We ran RPBE//r²SCAN+rVV10 on the reaction Zr(CF3COO)3* + CF3COOH(g) → Zr(CF3COO)4* + H* (on O) at a top Zr atom (originally bonded to 6 O) on pristine monoclinic ZrO2(-111) (surface area of 1.33 nm² per cell) (remark: not checked against measurements; a state may be metastable) and found that its reaction energy of the ligand's uptake is 0.41 eV.